Computed values

Cu₂LuGdSi₂ (P3̄m1, trigonal), (1+1) SL
functional: MACE-MPA-0 (machine-learned potential)
G_Hill: 53.16 GPa
E_VRH: 132.6 GPa
highest Gamma-point phonon wavenumber of the calculated cell: 296.1 cm-1
Poisson's ratio from the Hill-averaged bulk and shear moduli: 0.247
polycrystalline P-wave velocity: 4.507 km/s
transverse elastic wave velocity in the polycrystal: 2.611 km/s

Hf4AgHgN2 (P-6m2), 1 + 1 superlattice
functional: DFT (LDA)
computed energy band gap: 0.00 eV

Cr4CoRh (Pmma), 2 + 2 superlattice
functional: TM
remark: doubtful: it includes the strain energy of another functional's geometry
E_f: 0.17 eV per atom

GaHg₂CuSe₂S₂ (Cm, monoclinic), (2+2) SL
functional: N12-SX
computed energy band gap: 0.70 eV

CuPd₂Hf (P4/mmm, tetragonal)
functional: DFT-PBEsol
DOS near EF (about ±0.4 eV): 0.844 states/eV per atom

PtPdTe₂ (P3̄m1, trigonal), (1+1) SL
functional: DFT-r2SCAN
DOS near EF (about ±0.4 eV): 0.494 states/eV per atom

CoNbSi (Pnma, orthorhombic)
functional: DFT-PBEsol
cell volume per atom: 13.1 Å^3/atom

FeMn₄ (I4/m, tetragonal)
functional: DFT-r2SCAN
DOS near EF (about ±0.4 eV): 1.271 states/eV per atom
electron spin polarization in an energy window around EF: 63.21 %
largest local spin magnetic moment μ_spin: 2.391 μ_B

La2Ir3NiAs2P2 (P-4m2), 1 + 1 superlattice
functional: PBEsol+DMFT
computed energy band gap: 0.00 eV

Cu₂RbCsSSe (Amm2, orthorhombic), (1+1) SL
functional: DFT-HSE06
computed energy band gap: 2.66 eV

InTi₃ (Pmmn, orthorhombic)
functional: DFT-r2SCAN
DOS near EF (about ±0.4 eV): 0.977 states/eV per atom

AlB2-type lutetium diboride (P6/mmm, hexagonal)
functional: MVS
DOS near EF (about ±0.4 eV): 0.247 states/eV per atom